Interstitial Ta (Ta$_{\mathrm{i}}$) in 4H-SiC (net spin 0 μB at charge +1 and 1 μB at charge 0) was studied in DD-r2SCAN, where its mass-weighted atomic displacement between the relaxed +1 and 0 charge states equals 3.26 amu^½ Å and its ΔR$_{max}$ between charge states +1 and 0 equals 0.38 Å.
Ge on Si's site next to a vacancy of Si in diamond cubic Si (space group Fd-3m) (net spin 0 μB at charge +2 and 1 μB at charge +1) was studied in DD-r2SCAN, where its mass-weighted atomic displacement between the relaxed +2 and +1 charge states equals 2.20 amu^½ Å and its ΔR$_{max}$ between charge states +2 and +1 equals 0.20 Å.